When ordered Mg0.75Cd0.25Se in Cm is calculated with PET-OMAD-S (machine-learned potential), the S-wave velocity of the polycrystalline material is 1.754 km/s and the Debye temperature from elastic constants is 197.4 K.
We ran PBEsol on Ga2BP3 in P3m1 and found that its S-wave velocity of the polycrystalline material is 4.072 km/s and its Debye temperature from elastic constants is 521.1 K.